Calculated properties

Within PBEsol on HSE06 geometries, F on O's site next to interstitial H in cubic Y2O3 (Ia-3) (charge -1, spin 1/2, about C1 symmetry, nucleus: H with 4 Y at 2.30 to 2.43 Å, 1 F at 2.48 Å and 4 O at 2.55 to 2.63 Å, part of the defect, 4.5 Å from the atom with the most spin) is found to have an isotropic component of the ¹H hyperfine tensor of 0.59 MHz, an electron–nuclear dipolar coupling A_dip of ¹H (A∥ = A_iso + 2A_dip) of 0.35 MHz and a N↑ − N↓ in the atom's Voronoi cell of 0.000 electrons.